Q: What does rev-vdW-DF2 on r²SCAN+rVV10 geometries give for one Ar atom in GeS2 with an amorphous structure (in the limiting constriction of one cell, whose centre lies 2.48 Å from the nearest atom of the undistorted network, shortest contact 3.02 Å for Ar···S) (remark: not checked against measurements; a learned potential made the glass; the top is approximate, as no saddle converged)?
A: The ETS − E_gas for permeation (TS: highest point of the easiest path through the glass, gas: free-gas reference state) is 0.72 eV and the migration barrier from the lowest-energy site to the highest saddle point on the most favorable path through the glass is 0.87 eV.

Q: What does PBE0-D3(BJ) on r²SCAN+rVV10 geometries give for one CO molecule in organosilicate glass (SiCOH) in porous form (methyl:Si = 2:3, cell formula Si27C18O45H54) (in the limiting constriction of one cell, whose centre lies 2.83 Å from the nearest atom of the undistorted network, shortest contact 2.77 Å for C···H) (remark: not checked against measurements; the glass is a bond-switching model; the top is approximate, as no saddle converged)?
A: The ETS − E_gas for permeation (TS: highest point of the easiest path through the glass, gas: free-gas reference state) is -0.18 eV and the migration barrier from the lowest-energy site to the highest saddle point on the most favorable path through the glass is 0.12 eV.